[HSE] beta-Si₃N₄, (Ge_Si–P_Si) defect complex, total magnetic moment 1 μB for q = -2 and 0 μB for q = -3 (remark: it has rearranged away from the named sites; one charge is never the lowest (negative U); the pair isn't bound at some charges): transition level above valence band (-2/-3) = 4.65 eV, transition level below conduction band (-2/-3) = 1.12 eV
[DD-PBE0 on r2SCAN geometries] single interstitial Rh atom in a-AlN, energetically preferred site of each cell, arithmetic mean over cells (remark: not checked against measurements; a learned potential made the glass; charge or spin leaves the guest in some cells): transition level above valence band (+2/+1) = 0.92 eV
[HISS] quartz (SiO₂) (space group P3₂21), (Al_Si–Hᵢ) defect complex, total magnetic moment 0 μB for q = 0 and 1 μB for q = -1 (remark: one charge is never the lowest (negative U); this method missed its lab check): transition level above valence band (0/-1) = 8.02 eV, transition level below conduction band (0/-1) = 0.96 eV
[G0W0@r2SCAN + r2SCAN relaxation energies] hafnon (HfSiO₄), Agᵢ defect (remark: a lower state may be missing; less sure for a partly filled d or f shell; the carriers may be the host's own; an unsure finite-size correction; a charge may not be stable; the host's gap may be too narrow; not converged with the cell's size; not checked against measurements): transition level above valence band (+3/+2) = 0.47 eV
[HSE] rutile GeO2 (space group P42/mnm), Si on O's site (remark: an unsure finite-size correction; the host's gap may be too narrow): transition level above valence band (+6/+4) = 1.60 eV, transition level below conduction band (+6/+4) = 2.18 eV
[HSE06 on r2SCAN geometries] single interstitial Ni atom in a-Ta₃N₅, energetically preferred site of each cell, arithmetic mean over cells (remark: not checked against measurements; a learned potential made the glass): transition level above valence band (+3/+2) = 0.60 eV, transition level above valence band (+2/+1) = 1.78 eV
[DD-r2SCAN] beta-Ga2O3 (space group C2/m), N on O's site next to a vacancy of O, on the O site with 4 Ga neighbours at a mean 2.01 Å and the O site with 3 Ga neighbours at a mean 1.87 Å, net spin 1 μB at charge +2 and 0 μB at charge +1, in a metastable form at charge +1: transition level above valence band (+2/+1) = 3.12 eV, transition level below conduction band (+2/+1) = 2.42 eV
[HSE] α-Al₂O₃ (space group R-3c), In_Al defect, lowest-energy structure taken separately for each charge (remark: not checked against measurements): transition level above valence band (+1/0) = 0.25 eV, pressure coefficient of the transition level's height above the valence band (+1/0) = -7 meV/GPa, pressure coefficient of the transition level's depth below the conduction band (+1/0) = 58 meV/GPa
[HSE] monoclinic HfO₂, (N_O–V_O) defect complex, on O bonded to 4 Hf at 2.20 Å on average and O bonded to 3 Hf at 2.08 Å on average, magnetization 1 μB per cell at charge +2 and 0 μB per cell at charge +1, not the lowest-energy form at charge +2 (remark: one charge is never the lowest (negative U)): transition level above valence band (+2/+1) = 0.82 eV, transition level below conduction band (+2/+1) = 4.90 eV
[dielectric-dependent range-separated hybrid r2SCAN] CH_S substitutional complex in monolayer 1T-ZrS₂ without substrate (remark: such values missed their lab check): transition level above valence band (+1/-1) = 1.26 eV, transition level below conduction band (+1/-1) = 1.60 eV, transition level relative to the vacuum level (+1/-1) = -6.25 eV
[DD-r2SCAN] zircon-type ZrSiO₄, (La_Zr–P_Si) defect complex, lowest-energy structure taken separately for each charge (remark: not checked against measurements): transition level above valence band (+1/0) = 0.82 eV, pressure coefficient of the transition level's height above the valence band (+1/0) = -7 meV/GPa, pressure coefficient of the transition level's depth below the conduction band (+1/0) = 33 meV/GPa
[G0W0@r2SCAN + r2SCAN+rVV10 relaxation energies] orthorhombic Sb2Se3 (space group Pnma), interstitial Pt (remark: a lower state may be missing; spin-orbit coupling matters here, and is left out; less sure for a partly filled d or f shell; not converged with the cell's size; not checked against measurements): transition level above valence band (+4/+2) = 0.49 eV, transition level above valence band (0/-2) = 0.85 eV